- aqueous [Al(OH)3(H2O)2] complex, trigonal-bipyramidal coordination, total spin 0: ωB97M-V/SMD//B3LYP-D4 with no outer waters IAO partial charge of Al 1.49 e, mean IAO fragment charge per hydroxido ligand -0.62 e, IAO charge per coordinated H2O (avg.) 0.18 e, most positive IAO partial charge among the hydrogen atoms 0.440 e
- dication [Al(C3H7NO2)(OH)(H2O)4]²⁺ in water, octahedral, singlet, ligand bound by 1 carboxyl O, protonated at amine N; ligand, in any protonation state: L-alaninate: ωB97M-V/SMD//B3LYP-D4 with no outer waters IAO partial charge of Al 1.50 e, intrinsic atomic orbital charge on the L-alaninate ligand 0.38 e, IAO charge per coordinated H2O (avg.) 0.19 e, IAO fragment charge of the hydroxido ligand -0.62 e, most positive IAO partial charge among the hydrogen atoms 0.449 e
- dication [AlCl(H2O)5]²⁺ in water, geometry: octahedral, multiplicity: 1: ωB97M-V/SMD//B3LYP-D4 with no outer waters IAO partial charge of Al 1.41 e, intrinsic atomic orbital (IAO) partial charge of the Cl ligand -0.52 e, IAO charge per coordinated H2O (avg.) 0.22 e, most positive IAO partial charge among the hydrogen atoms 0.459 e
- dication [Al(HSO4)(H2O)5]²⁺ in water, octahedral, singlet, ligand bound by 1 sulfuryl O, protonated at sulfuryl O; ligand, in any protonation state: sulfate: ωB97M-V/SMD//B3LYP-D4 with no outer waters IAO partial charge of Al 1.54 e, intrinsic atomic orbital charge on the hydrogen sulfate ligand -0.67 e, IAO charge per coordinated H2O (avg.) 0.22 e, most positive IAO partial charge among the hydrogen atoms 0.462 e